{"formula": "subsurface interstitial N under the Rh(111) surface", "case": "1.8 N atoms/nm², most stable site 2.15 to 4.3 Å deep", "xc": "r²SCAN+rVV10 on rescaled rev-vdW-DF2 geometries", "remark": "the same calculation in rev-vdW-DF2 missed its lab check on pure metals; the slab may have a lower magnetic state", "absorption energy (N taken from gaseous NH3 minus 3/2 H2, negative if exothermic) [eV]": 2.71, "energy relative to N on the surface [eV]": 2.29}
{"formula": "subsurface interstitial F under the Si-terminated CoSi2(111) surface", "case": "2.0 F atoms/nm², most stable site 2.58 to 5.16 Å deep", "xc": "rev-vdW-DF2", "remark": "this method missed its lab check on pure metals; the thin clean slab is slightly more stable with its upper planes slid", "absorption energy (F taken from gaseous HF minus ½ H2, negative if exothermic) [eV]": 2.53, "energy relative to F on the surface [eV]": 3.69}